First-principles data

RuIr3O8 [Immm] was studied in DFT-r2SCAN, where its shear modulus G equals 108 GPa and its tensile modulus equals 288 GPa.

Within DFT-r2SCAN, NiRh2S4 [C2/m] is found to have a shear modulus G of 48 GPa and a tensile modulus of 123 GPa.

Na2ZnO2 [P2_1/c] was studied in DFT-r2SCAN, where its shear modulus G equals 33 GPa and its tensile modulus equals 84 GPa.

Within r²SCAN+rVV10, Sc2Se2S [Fddd] is found to have a shear modulus G of 39 GPa and a tensile modulus of 95 GPa.

Within r²SCAN+rVV10, In2SnBi2 [C2/m] is found to have a shear modulus G of 8 GPa and a tensile modulus of 22 GPa.

Within DFT-r2SCAN, CeCo4B4-type YRh4B4 is found to have a shear modulus G of 103 GPa and a tensile modulus of 270 GPa.

Within r²SCAN+rVV10, BaAs2 [Pc] is found to have a shear modulus G of 21 GPa and a tensile modulus of 53 GPa.

BaNi4O8 [R-3m] was studied in r²SCAN+U, where its shear modulus G equals 46 GPa and its tensile modulus equals 119 GPa.

ScSb3Te6 [P2_1/m] was studied in r²SCAN+rVV10, where its shear modulus G equals 10 GPa and its tensile modulus equals 26 GPa.

Within DFT-r2SCAN, TiTa4 [C2/m] is found to have a shear modulus G of 47 GPa and a tensile modulus of 130 GPa.

Ga(SH)S [Pna21] was studied in DFT-r2SCAN, where its shear modulus G equals 14 GPa and its tensile modulus equals 33 GPa.

Within DFT-r2SCAN, Ni12Pt3Al [P4/mmm] is found to have a shear modulus G of 92 GPa and a tensile modulus of 242 GPa.